DFT results

Compound; Case; Functional; Remark; E − E_min (E_min: lowest energy found for this film) [meV per cation]
a free-standing (101) film of 8 cation layers cut from polar orthorhombic (Pca21) Hf0.5Zr0.5O2; polar axis c, Hf and Zr in alternate planes, with 4 H2O taken up on each face per 37 Å² cell; r2SCAN+rVV10; "not checked against measurements; includes the effect of the field from its faces' net charge; it may have no barrier to the lower form; only metastable"; 88